| Compound | Space group | Case | measured | Theory | Remark | Result |
|---|---|---|---|---|---|---|
| lanthanum disilicide (LaSi2) | I41/amd, tetragonal | La self-interstitial (La_i) | - | r²SCAN + transition-state theory with r²SCAN vibrations | this method missed its lab check on diffusion in compounds; its lowest form is La on Si's site plus Si interstitial; a lower path may exist | log10 of the defect's own diffusion coefficient in cm²/s at 300 °C (along c) -13.7 |
| Ir(C2H5)F5* → IrF5* + C2H5* on Ir(111) | - | - | - | optB88-vdW//rev-vdW-DF2 | this method puts whole depositions too far uphill | reaction energy (each species adsorbed separately) -0.22 eV |
| diamond cubic Si | Fd-3m | Pt on Si's site | Si (Fd-3m): defect level above the valence band 0.32 eV (for Pt, donor), defect level below the conduction band 0.85 eV (for Pt, donor), defect level above the valence band 0.92 eV (for Pt, acceptor, substitutional), defect level below the conduction band 0.26 eV (for Pt, acceptor, n-type) | hybrid DFT (HSE06) | not converged with the cell's size; spin-orbit coupling matters here, and is left out; less sure for a partly filled d or f shell | transition level above valence band (+1/0) 0.34 eV; transition level below conduction band (+1/0) 0.80 eV; transition level above valence band (0/-1) 0.90 eV; transition level below conduction band (0/-1) 0.24 eV |
| indium-doped wurtzite Al0.83Sc0.17N (2.08% of cation sites) | - | no applied stress, one SQS realization with cell contents Al39Sc8InN48, uniformly poled (one domain) | - | r²SCAN+rVV10 | - | clamped-ion piezoelectric constant e33 -0.51 C/m²; internal-strain part of the piezoelectric constant e33 2.40 C/m²; clamped-ion elastic constant C33 413 GPa |